According to HSE06 hybrid DFT, GaAlBiSb in R3m has a theoretical min. direct gap of 0.40 eV.